niobium gallium germanide Nb4GaGe (space group P4/mcc, tetragonal)
functional: PBEsol
remark: without LO-TO splitting
highest zone-center phonon frequency: 312 cm⁻¹

chromium gallium fluoride CrGaF4 (space group C2/c, monoclinic)
functional: PBEsol
calculated widest gap near the Fermi level: 0.583 eV
calculated gap between filled and empty levels: 0.583 eV